We ran r²SCAN on a S-on-O substitution (S_O) (site 1 of 2) in CaNi4O8 (R-3m, #166) (1 in every 16 substituted) and found that its substitution energy is 1.17 eV. We ran r²SCAN on an As-on-N substitution (As_N) in Mn3AuN (Pm-3m, #221) (1 in every 8 substituted) (remark: not the ground state) and found that its substitution energy is 4.66 eV. We ran r²SCAN on an Ag-on-Al substitution (Ag_Al) in Pt2CuAl (P4/mmm, #123) (1 in every 8 substituted) and found that its substitution energy is 2.60 eV. We ran PET-OMat-S (machine-learned potential) on an In-on-Cd substitution (In_Cd) in MgCdHg2Te4 (P-42m, #111) (1 in every 4 substituted) and found that its substitution energy is 0.25 eV. We ran HSE on As substituting for Se (next to 3 Ba, 2 Ca and 1 Sr) in Ba2SrCaSe4 (P2/m) (1 in 24) and found that its substitution energy is 3.02 eV. When a Pb-on-Bi substitution (Pb_Bi) in HfZrBi (Pnma, #62) (1 in every 8 substituted) is calculated with HSE, the substitution energy is 0.49 eV. We ran HSE on Si substituting for Ga (next to 3 As and 1 P) in In5Ga3PAs7 (Pmm2) (1 in 6) (remark: doubtful: it includes the strain energy of another functional's geometry) and found that its substitution energy is 1.62 eV. When Ge substituting for As (next to 4 In) in In3GaPAs3 (P1) (1 in 12) is calculated with GGA-PBEsol, the substitution energy is 1.24 eV. When a Te-on-Se substitution (Te_Se) in TaMoS3Se (R3m, #160) (1 in every 4 substituted) is calculated with rVV10, the substitution energy is 0.68 eV. When Co substituting for Fe in FeNi5P (P4/mmm) (1 in 4) is calculated with PET-OMat-S (machine-learned potential), the substitution energy is 0.50 eV. We ran LDA on a Sb-on-Si substitution (Sb_Si) in CaSiN2 (I-42d, #122) (1 in every 16 substituted) (remark: doubtful: it includes the strain energy of another functional's geometry) and found that its substitution energy is 6.69 eV. When a Cd-on-Pt substitution (Cd_Pt) in PtS (P42/mmc, #131) (1 in every 16 substituted) is calculated with BEEF-vdW, the substitution energy is 0.09 eV.